DFT results

| Compound | Space group | Case | Method | Remark | Result | experimental value |
|---|---|---|---|---|---|---|
| SnSSe | - | sheet | HSE03 | doubtful | CBM depth below vacuum 4.93 eV | - |
| Sr2HfPbO6 | P4/mmm | - | SevenNet-l3i5 (machine-learned potential) | - | Hill shear modulus 72.91 GPa; Young's modulus (Voigt–Reuss–Hill average) 184.7 GPa; elastic stiffness coefficient c11 268.8 GPa; elastic stiffness coefficient c12 68.19 GPa; elastic stiffness coefficient c13 63.91 GPa; elastic stiffness coefficient c33 257.9 GPa | - |
| TaMoW2 | F-43m | - | SevenNet-0 (machine-learned potential) | - | ΔEf -0.23 eV per atom | - |
| cadmium antimonide | Pbca | +0.5% biaxial strain in the (001) plane | DFT-PBE | - | a 6.634 Å; cell length b 8.456 Å; c-axis lattice parameter 8.686 Å; ρ_calc 6.384 g/cc; mean NN distance 2.858 Å; minimum first-shell distance around Sb 2.856 Å | CdSb (Pbca): a = 6.47 Å (300 K, on the paper's own axes); unstrained CdSb (Pbca): density = 6.92 g/cm³ (300 K) |